LiInAs [P-3m1, trigonal] was studied in DFT (PBEsol), where its elastic stiffness coefficient c44 equals 26.93 GPa, its Poisson's ratio (Voigt–Reuss–Hill average) equals 0.239, its longitudinal acoustic velocity (polycrystalline average) equals 4.091 km/s, its transverse acoustic velocity vT in polycrystalline form equals 2.395 km/s and its Debye temperature ΘD from the average sound velocity equals 279.8 K. Within r2SCAN meta-GGA, SrGe4Se5 [Immm] is found to have an average electron effective mass of 0.14 m0. Within r2SCAN0, AgCdPO4 [I-4] is found to have a calculated bandgap of 4.0 eV. Within MACE-MPA-0 (machine-learned potential), ScCdNi4 [F-43m, cubic] (on the lattice of ScMnNi4) is found to have a wavenumber of the lowest-lying optical phonon at the Brillouin zone centre (negative if imaginary) of 117.2 cm^-1. In experiments on HgSe (F-43m), the band gap is 0.0 eV (zero-gap material). Within HSE06 hybrid DFT, mercury selenide (HgSe) [P42/mnm, tetragonal] is found to have a calculated bandgap of 0.0 eV. AgGaGeSe4 [I-4] (-1.2% uniaxial strain along [100]) was studied in r2SCAN meta-GGA (remark: without LO-TO splitting), where its highest Γ-point phonon frequency equals 276 cm^-1. Within DFT-LDA, B2 NiMn [Pm-3m] (+4.5% uniaxial strain along [001]) is found to have a magnetic moment of 2.1 μ_B/atom. Within TASK, Ti2TaW3 [P3m1] is found to have a calculated bandgap of 0.0 eV. LiAuH2 [R-3m, rhombohedral] (-2% uniaxial strain along [11-20]) was studied in vdW-DF2, where its atomic volume equals 12 Å³/atom. Within r2SCAN meta-GGA, Ta2Zr3 [Fmmm, orthorhombic] (on the lattice of Ta2Nb3) is found to have a wavenumber of the lowest-lying optical phonon at the Brillouin zone centre (negative if imaginary) of 13.65 cm^-1. Within HSE06 hybrid DFT, ZnPtPd2 [P4/mmm, tetragonal] is found to have a density of states N(E) averaged over approximately EF ± 0.2 eV of 0.631 states/eV per atom. CaNi3Al2 [P6/mmm, hexagonal] was studied in GAM, where its density of states N(E) averaged over approximately EF ± 0.4 eV equals 0.506 states/eV per atom. Hg2GeO4 [Fddd] was studied in DFT (PBEsol), where its wavenumber of the lowest-lying optical phonon at the Brillouin zone centre (negative if imaginary) equals 46.71 cm^-1, its mean phonon thermal conductivity κph at a temperature of 300 K equals 2.272 W/(m K) and its direction-averaged lattice contribution to the thermal conductivity at 300 K with every element isotopically pure equals 2.280 W/(m K). Within LAK, BaCaMg2In2 [P-3m1, trigonal] is found to have a density of states N(E) averaged over approximately EF ± 0.2 eV of 0.553 states/eV per atom. Ni8AgAu [P2/m] was studied in SevenNet-0 (machine-learned potential), where its enthalpy of formation equals 0.2 eV/atom. Co2ZrGe2 [I4/mmm, tetragonal] (-0.8% biaxial strain in the (110) plane) was studied in HSE06 hybrid DFT (remark: without LO-TO splitting), where its highest Γ-point phonon frequency equals 356 cm^-1.